First-principles data

formula, symmetry, functional, me* [m_e]
ordered In0.75Ga0.25Se, Cmcm, DFT-r2SCAN, 0.46
NaAgIn2Se3Te, P1, DFT-PBEsol, 0.09
Rb2SeCl4Br2, I4/mmm, DFT-PBEsol, 0.45
Sr2PdH4, I4/mmm, DFT-r2SCAN, 0.44